formula & space group & theory & energy of formation [eV/atom] \\
\hline
Ni$_{2}$CoGe$_{2}$ & C2/m & r2SCAN & -0.1 \\
Sc2Sn & Pnma & r2SCAN & -0.6 \\